At the PBEsol level, In₂GaSb₃ in P3m1 shows a bulk modulus of 45 GPa.
At the CHGNet 0.3.0 (machine-learned potential) level, CdHgCo₄O₈ in F4̄3m shows a bulk modulus of 76 GPa.
At the MACE-MPA-0 (machine-learned potential) level, MoNb₂CN₂ in P6̄m2 shows a bulk modulus of 325 GPa.
According to PBEsol, Mg2GeSiN4 in Pc has a bulk modulus of 166 GPa.